DFT results

When the fourth transition state in the aqueous cleavage of the W-N bond of WO2(OH)-NHWO2OH (a cluster model of the oxidised surface of a nitride of W) by HO2⁻ (keeping its O-O bond) (3 further explicit waters, etchant at 1 mol/L, a path on which the metal first binds the new group; at this point: W-N breaks) is calculated with ωB97M-V/SMD//B3LYP-D4, the W-N Wiberg bond order (bond to the leaving group) is 0.06, the intrinsic atomic orbital charge on the central W is 2.08 e and the intrinsic atomic orbital charge on the leaving N is -0.97 e.